Computed values

Formula, Space group, Case, Functional, Remark, Result, experimental value
Br2 Mg1, I-42d, -, SCAN, -, theoretical electronic band gap 4.95 eV, Br2 Mg1 (P-3m1): band gap 8.2 eV
Cu2 Fe1 Ni9, P4/mmm, -1.2% uniaxial strain parallel to [001], DFT-r2SCAN, -, lattice parameter a 3.529 angstrom; unit-cell edge length c 10.35 angstrom; mass density 9.163 g/cm^3; mean nearest-neighbour distance 2.463 angstrom; minimum first-shell coordination distance d_min of Fe 2.462 angstrom; longest Fe–neighbour distance in the first coordination sphere 2.495 angstrom, -
OsSn2, I4/mcm, -1.5% uniaxial strain along [100], DFT-PBEsol, -, average volume per atom 19.3 Å^3/atom, -
C1 Sn1 Ti3, Pm-3m, constrained to the Ti3AlC lattice, rSCAN, -, theoretical electronic band gap 0.00 eV, -
Ba6 Ni5 O15, R32, +2% biaxial strain parallel to (10-10), PET-OMat-S (machine-learned potential), -, average volume per atom 14.7 Å^3/atom, -
Ce2 Cl5 N2, Cmmm, at a pressure of 1 GPa, optB88-vdW, "doubtful: the run may have ended in a false, metastable or unconverged electronic or spin state", density of states within about 0.2 eV of the Fermi energy 1.879 states/eV per atom, -
cubic RbPbCl3, -, -, MACE-MPA-0 (machine-learned potential), -, total energy with respect to the R-3c structure 34.26 meV/atom, -
Al1 As2 Ga1 Ni10, I4/mmm, -, optB86b-vdW, doubtful: it includes the strain energy of another functional's geometry, formation energy -0.33 eV per atom, -